Cs4IrO4 (C2/m) | hybrid DFT (HSE06) (remark: doubtful: the run may have ended in a false, metastable or unconverged electronic or spin state) | computed band-gap energy: 1.51 eV
silicon(IV) oxide (SiO2) (P212121) | hybrid DFT (HSE06) | computed band-gap energy: 7.43 eV [lab value: SiO2 (phase not stated): band gap = 9.0 eV (indirect)]
Cs2TiClBr5 (I4mm), (100) facet, d_slab = 3.7 Å | hybrid DFT (HSE06) | computed band-gap energy: 3.03 eV
Zr3Pd2Pt2As4 (Fmm2) | AM05 | computed band-gap energy: 0.87 eV
Au3Sb2 (P-3m1) | hybrid DFT (HSE06) | computed band-gap energy: 0.00 eV
Y2RhSn (P21/m) | vdW-DF3-opt1 | computed band-gap energy: 0.00 eV
SrCa3Pd4Ag4 (Pmm2) | HSE12 | computed band-gap energy: 0.00 eV
Ca4La2As3O2 (I4/mmm) | hybrid DFT (HSE06) | computed band-gap energy: 0.00 eV